First-principles data

Within r2SCAN+rVV10, a neutral Se vacancy in Sr3PbSe4 [Pm-3m] is found to have a change of the net moment by a vacancy of 0.00 μB.
The point defect V_Te⁰ in Hg3Na16Te8 [I4/mmm] was studied in r2SCAN+rVV10, where its change of the net moment by a vacancy equals 0.00 μB.
The point defect V_Ga⁰ in GaSi2As [Pmn21] was studied in DFT (r2SCAN), where its change of the net moment by a vacancy equals 0.00 μB.
Within r2SCAN+U, a neutral O vacancy in LaCuO3 [R-3c] is found to have a change of the net moment by a vacancy of 0.00 μB.